Q: What does PBE+U give for Mg₃RhFeO₆ in C2/c, No. 15?
A: The enthalpy of formation is -2.10 eV/atom.

Q: What does PET-OMAD-S (machine-learned potential) give for MoAg in Pmma, No. 51?
A: The enthalpy of formation is 0.49 eV/atom.

Task: estimate the PET-OMat-S (machine-learned potential) result for RbAgCl₂ in P3̄m1, No. 164.
Answer: enthalpy of formation -1.27 eV/atom

Q: What does rVV10 give for ordered Ge₀.₂₅Sn₀.₇₅O in P4mm, No. 99?
A: The enthalpy of formation is -1.38 eV/atom.